{"compound": "aqueous Si–N cleavage of the Si(OH)3-NHSi(OH)3 cluster model of SiN_x with water as the reactant and NH3 as the promoter", "system": "3 further explicit waters, etchant at 1 mol/L, an alternative to the lowest path found, associative path", "method": "ωB97M-V/SMD//B3LYP-D4", "remark": "this method missed its lab check; ωB97M-V's Si-N barriers are far below those from measured etch rates", "ΔG‡(25 °C, largest rise from reactants or any earlier minimum) [kJ mol⁻¹]": 69.1}
{"compound": "HF(aq) with H3O⁺(aq) cleaving the Si-Si bond of SiF2-Si on an edge of a ten-atom silicon cluster capped with H modelling a (100) surface", "system": "3 further explicit waters, etchant at 1 mol/L, its parts already together, associative path", "method": "ωB97M-V/C-PCM//B3LYP-D4", "remark": "this method missed its lab check; B3LYP-D4 and ωB97M-V disagree, so the saddle may be misplaced", "ΔG‡(25 °C, largest rise from reactants or any earlier minimum) [kJ mol⁻¹]": 127.5, "log10(k_Eyring/s⁻¹) per bond at 25 °C with 1 mol/L pre-associated etchant": -9.6}
{"compound": "Si–N bond-breaking reaction between HF2⁻ and a cluster mimicking silicon nitride (Si(NH2)2(OH)-NHSiH3) under aqueous conditions", "system": "no further explicit waters, etchant at 1 mol/L, an alternative to the lowest path found, associative path", "method": "PBE0-D3(BJ)/SMD//B3LYP-D4", "remark": "this method missed its lab check; with so few waters the barrier may be far off; ωB97M-V's Si-N barriers are far below those from measured etch rates", "ΔG‡(25 °C, largest rise from reactants or any earlier minimum) [kJ mol⁻¹]": 87.9}
{"compound": "the aqueous cleavage of the Si-Sb bond of SiF3-SbH2 (a cluster model of antimony-doped silicon) by water", "system": "3 further explicit waters, in pure water, associative path", "method": "ωB97M-V/C-PCM//B3LYP-D4", "remark": "this method missed its lab check", "ΔG‡(25 °C, largest rise from reactants or any earlier minimum) [kJ mol⁻¹]": 56.3, "log10 of the reaction rate per bond in 1/s from the Eyring equation for pure water at 25 °C": 2.9}
{"compound": "aqueous cleavage of the Si-O bond of Si(OH)3-OH by OH⁻ with N(CH3)4⁺", "system": "3 further explicit waters, etchant at 1 mol/L, its parts already together, associative path", "method": "ωB97M-V/C-PCM//B3LYP-D4", "remark": "this method missed its lab check", "ΔG‡(25 °C, largest rise from reactants or any earlier minimum) [kJ mol⁻¹]": 48.4, "log10(k_Eyring/s⁻¹) per bond at 25 °C with 1 mol/L pre-associated etchant": 4.3}
{"compound": "cleavage of the In–P bond by aqueous OH⁻ in the In(OH)2(H2O)-PH2 cluster model of InP", "system": "3 further explicit waters, etchant at 1 mol/L, hydrolysis", "method": "ωB97M-V/SMD//B3LYP-D4", "remark": "this method missed its lab check; the metal has fewer neighbors than in many solids, so may react far more easily than its film; the metal may hold too few waters; ωB97M-V's barriers on metals are below measured ones", "ΔG‡(25 °C, largest rise from reactants or any earlier minimum) [kJ mol⁻¹]": 103.9, "common logarithm of the transition-state theory (TST) rate per bond per second in 1 molar etchant at 25 °C": -5.4}
{"compound": "Si–N bond-breaking reaction between HF2⁻ and a cluster mimicking silicon nitride (Si(OH)3-NHSiH3) under aqueous conditions", "system": "no further explicit waters, etchant at 1 mol/L, associative path", "method": "ωB97M-V/C-PCM//B3LYP-D4", "remark": "this method missed its lab check; with so few waters the barrier may be far off; ωB97M-V's Si-N barriers are far below those from measured etch rates", "ΔG‡(25 °C, largest rise from reactants or any earlier minimum) [kJ mol⁻¹]": 48.6, "common logarithm of the transition-state theory (TST) rate per bond per second in 1 molar etchant at 25 °C": 4.3}
{"compound": "wet-chemical oxidation of the Si-H bond in a SiH(SiH3)(OH)-H cluster representing silicon by aqueous HO2⁻", "system": "3 further explicit waters, etchant at 1 mol/L, multistep oxidation", "method": "PBE0-D3(BJ)/SMD//B3LYP-D4", "remark": "this method missed its lab check", "ΔG‡(25 °C, largest rise from reactants or any earlier minimum) [kJ mol⁻¹]": 51.7, "common logarithm of the transition-state theory (TST) rate per bond per second in 1 molar etchant at 25 °C": 3.7}
{"compound": "H3PO4-assisted hydrolysis of the Si–O bond in the SiO2 cluster model SiF3-OSi(OSiH3)3 in aqueous solution", "system": "3 further explicit waters, etchant at 1 mol/L, an alternative to the lowest path found, associative path", "method": "ωB97M-V/C-PCM//B3LYP-D4", "remark": "this method missed its lab check; rough, as a constrained structure stands in for a saddle", "ΔG‡(25 °C, largest rise from reactants or any earlier minimum) [kJ mol⁻¹]": 57.3}
{"compound": "reaction of HF with TaO(OH)2–OTaO(OH)2 (model compound for Ta2O5) that cleaves the Ta–O linkage in aqueous solution", "system": "6 further explicit waters, etchant at 1 mol/L, a path on which the metal first binds the new group", "method": "r2SCAN-D4/SMD//B3LYP-D4", "remark": "this method missed its lab check; the metal has fewer neighbors than in many solids, so may react far more easily than its film; the metal may hold too few waters; ωB97M-V's barriers on metals are below measured ones; forms with a further bridge, which can be much lower, were left out", "ΔG‡(25 °C, largest rise from reactants or any earlier minimum) [kJ mol⁻¹]": 61.7, "common logarithm of the transition-state theory (TST) rate per bond per second in 1 molar etchant at 25 °C": 2.0}
{"compound": "Si–N bond-breaking reaction of Si(NHSiH3)F2-NHSiH3 (a cluster representing silicon nitride) with F⁻ and NH4⁺ in water", "system": "3 further explicit waters, etchant at 1 mol/L, its parts already together, associative path", "method": "ωB97M-V/SMD//B3LYP-D4", "remark": "this method missed its lab check; a lower path may exist; ωB97M-V's Si-N barriers are far below those from measured etch rates", "ΔG‡(25 °C, largest rise from reactants or any earlier minimum) [kJ mol⁻¹]": 52.1, "log10(k_Eyring/s⁻¹) per bond at 25 °C with 1 mol/L pre-associated etchant": 3.7}
{"compound": "the aqueous cleavage of the Si-N bond of SiH(OH)2-NHSiH3 (a cluster model of silicon nitride) by HF with H3O⁺", "system": "3 further explicit waters, etchant at 1 mol/L, its parts already together, associative path", "method": "ωB97M-V/C-PCM//B3LYP-D4", "remark": "this method missed its lab check; ωB97M-V's Si-N barriers are far below those from measured etch rates", "ΔG‡(25 °C, largest rise from reactants or any earlier minimum) [kJ mol⁻¹]": 17.7, "log10(k_Eyring/s⁻¹) per bond at 25 °C with 1 mol/L pre-associated etchant": 9.7}